Calculated properties

Formula; Symmetry; System; Functional; Remark; Energy relative to the Imm2 order with 40% unlike pairs [meV/atom]
BeHgZn3Se5; C222, no. 21; ordered C2 structure with 40% unlike-atom pairs; optB88-vdW+U; doubtful: it includes the strain energy of another functional's geometry; 2.238
Cd4ZnSe3STe; C2, no. 5; ordered C2 structure with 40% unlike-atom pairs; HSE; -; -0.275